| compound | symmetry | system | functional | remark | result |
|---|---|---|---|---|---|
| gaseous Ta(NMe2) | - | name: (dimethylamido)tantalum | binary-encounter-Bethe (BEB) theory on Hartree-Fock orbitals with an ωB97M-V threshold | not checked against measurements; its ionization threshold is unsure; Hartree-Fock's electronic state may differ from DFT's | Maxwellian-averaged ionization rate coefficient at an electron temperature of 2 eV 1.8e-15 m³/s; Maxwellian-averaged ionization rate coefficient at an electron temperature of 3 eV 8.6e-15 m³/s; Maxwellian-averaged ionization rate coefficient at an electron temperature of 5 eV 3.6e-14 m³/s; Maxwellian-averaged ionization rate coefficient at an electron temperature of 10 eV 1.3e-13 m³/s |
| Rh/Ir(111) (single adatom) | - | - | transition-state theory on RPBE with r²SCAN+rVV10's prefactor | the same calculation in r2SCAN+rVV10 missed its lab check on barriers | surface-diffusion hop rate per path, lowest-barrier direction, 25 °C 4.9e+08 s⁻¹; surface-diffusion hop rate per path, lowest-barrier direction, 100 °C 2.7e+09 s⁻¹; surface-diffusion hop rate per path, lowest-barrier direction, 250 °C 1.9e+10 s⁻¹; surface-diffusion hop rate per path, lowest-barrier direction, 400 °C 5.7e+10 s⁻¹ |
| bare ruthenium(0001) | - | reaction RuCpEt(CO)2 → Ru(C5H5)Et(CO)* + CO* (RuCpEt(CO)2 = dicarbonyl(cyclopentadienyl)(ethyl)ruthenium), 1.01 nm² cell | r²SCAN+rVV10 | this method missed its lab check on barriers | ΔE‡ (from the adsorbed state) 0.06 eV; TS energy relative to separated reactants -3.17 eV |
| three-coordinated Si dangling-bond site (all three neighbours Si) near the interface of HfO2/SiO2 on a Si(001) substrate | - | 0.6 Å into the Si from interface 4, the lower (001) face of Si against SiO2, total charge 0, reaction: Si-F + H2O → Si-OH + HF | r²SCAN+rVV10 | one path at one site in one model; not checked against measurements | forward activation energy 1.32 eV; reverse activation energy 1.01 eV; reaction energy ΔE_r (E_FS − E_IS) 0.31 eV |
| ZnEt2 adsorbed on a free monolayer of MoS2 | - | coverage 0.72 per nm², intact | HSE06-D3//r²SCAN+rVV10 | not checked against measurements | energy of adsorption, negative when adsorption is favorable -0.74 eV |
| InTi2C MAX phase | - | averaged over orientations, single crystal with fully diffuse surfaces | PBEsol + a Boltzmann size-effect model | not checked against measurements; its bulk resistivity comes from a calculation that missed its lab check | line resistivity at 295 K (5 nm CD, aspect ratio 1) 96.3 μΩ·cm; line resistivity at 295 K (10 nm CD, aspect ratio 1) 57.2 μΩ·cm; line resistivity at 295 K (20 nm CD, aspect ratio 1) 37.5 μΩ·cm; line resistivity at 295 K (50 nm CD, aspect ratio 1) 25.7 μΩ·cm |
| GaInZnO4 | R3m | B on the Ga site, ordered model, charge +2, B relaxed off the site, no free-carrier scattering, averaged over directions | HSE06 (partly with r²SCAN force constants) + T-matrix and Boltzmann transport | the same calculation in r2SCAN missed its lab check on dopants that give free carriers; the defect's scattering is probably a little low; the real, disordered material conducts heat much less well | phononic thermal conductivity at room temperature with 1 × 10¹⁷ defects per cubic centimeter 25.4 W/(m K); κ_L at room temperature with 1 × 10¹⁸ defects/cm³ 25.2 W/(m K); lattice thermal conductivity at room temperature for a defect concentration of 1 × 10¹⁹ cm⁻³ 23.3 W/(m K); κ_L at room temperature with 1 × 10²⁰ defects/cm³ 16.0 W/(m K); lattice part of the thermal conductivity at room temperature with 1 × 10²¹ defects per cm³ 7.13 W/(m K) |
| SiH3Cl on hydroxylated monoclinic ZrO2(-111) with 4.5 bridging OH per nm² | - | coverage 0.75 per nm², intact | r²SCAN+rVV10 | a bond of the surface opens | length of the shortest adsorbate-to-surface Cl-Zr bond 2.82 Å; length of the shortest adsorbate-to-surface H-Zr bond 2.10 Å; length of the shortest adsorbate-to-surface Si-O bond 1.79 Å; closest H···Cl hydrogen-bonding contact, surface O-H as donor 2.35 Å; largest change in Si-Cl bond length on adsorption 0.321 Å; largest change in Si-H bond length on adsorption 0.164 Å |